Calculated properties

Mn2Ni3Zn (space group P4/mmm)
functional: MACE-MPA-0 (machine-learned potential)
E_f: -0.13 eV/atom

wurtzite AlAs (space group P63mc), +2.4% biaxial strain in the (10-10) plane
functional: GW (G₀W₀@PBE)
theoretical energy band gap: 2.00 eV
expt.: unstrained AlAs (cubic, F-43m): band gap 2.16 eV (indirect)

VScLa₂O₆ (space group #123)
functional: DFT (PBEsol)
E_f: -3.21 eV/atom

AlScO₃ (space group #161), uniaxial strain ∥ [11̄00]: -1%
functional: r2SCAN meta-GGA
remark: doubtful
electron effective mass m*: 2.68 m_0

AlGa₅N₆ (space group #146), uniaxial strain ∥ [0001]: -0.5%
functional: r2SCAN meta-GGA
electron effective mass m*: 0.21 m_0

CSi₃ (space group #156), biaxial ε∥ = +2.4%, (0001) plane
functional: Tersoff (force field)
volume: 15.2 Å³ per atom

ZnGaAl (space group R-3m)
functional: DFT (PBEsol)
volume: 17.7 Å³ per atom

CaNi3Pt4O12 (space group Im-3)
functional: PBE+U
net magnetic moment μ: 0.30 μ_B/atom